DFT results

HSE predicts that AlTi4SiC2 (space group P-6m2, #187) (remark: doubtful: it includes the strain energy of another functional's geometry) has a formation energy per atom of -0.88 eV per atom.
DD-PBE0 gives MgK2H3F (space group Immm, #71) (at 3 GPa) a theoretical E_g^dir of 6.916 eV.
HSE gives L12 FeNi3 (space group Pm-3m, #221) a density of states N(E) averaged over approximately E_F ± 0.2 eV of 0.171 states/eV per atom, a spin polarisation in the vicinity of the Fermi level of 29.38 % and a max. atomic spin moment m_s of 3.569 μ_B. When FeNi3 (Pm-3m) is measured, the ordered moment is 2.99 μB (Cu3Au type, for Fe, ordered state).
MACE-MPA-0+D3(BJ) (machine-learned potential) gives Cu2Rb2SSe (space group Amm2, #38) a compression modulus of 19 GPa.
GGA-PBEsol gives Mg3BeSeTe3 (space group P3m1, #156) an ε_s of 8.3.
SevenNet-l3i5 (machine-learned potential) predicts that Mo3Ta2Ti (space group Cmm2, #35) has a VRH shear modulus G of 29.09 GPa, an E_Hill of 83.18 GPa, a Voigt-Reuss-Hill Poisson ratio ν_VRH of 0.430, a longitudinal wave velocity of the polycrystalline aggregate of 4.513 km s⁻¹, a transverse wave speed c_T in a polycrystalline solid of 1.586 km s⁻¹ and a Debye temperature (elastic) of 210.0 K.
PET-OMAD-S (machine-learned potential) gives Al6CuRu2 (space group P-3m1, #164) an elastic stiffness c44 of 39.38 GPa, a Voigt-Reuss-Hill Poisson ratio ν_VRH of 0.325, a longitudinal wave velocity of the polycrystalline aggregate of 5.823 km s⁻¹, a transverse wave speed c_T in a polycrystalline solid of 2.967 km s⁻¹ and a Debye temperature (elastic) of 391.5 K.
HISS gives Lu2SbTe (space group C2/m) a theoretical energy band gap of 0.00 eV.
r²SCAN predicts that HgLaMg2P3 (space group P6_3/mmc, #194) (uniaxial strain ε = +1.2% along [11-20]) has an elastic strain energy of 0.913 meV/atom and a uniaxial stress (+ tensile, − compressive) of 1.110 GPa.
r²SCAN predicts that ScIrRhAl (space group I-4m2) has an a-axis lattice constant of 4.382 Å, a lattice constant c of 6.189 Å, a crystal density of 10.26 g/cc, an avg. NN distance r_NN of 2.682 Å and an average nearest-neighbor distance around Al (CN = 8) of 2.682 Å.
PET-OMat-S (machine-learned potential) gives Cu2GeTe3 (space group Imm2) (remark: without LO-TO splitting) a top zone-centre optical mode of 208 1/cm.
HISS+SOC gives Rb2Ag2HfS4 (space group C222) a theoretical energy band gap of 3.20 eV.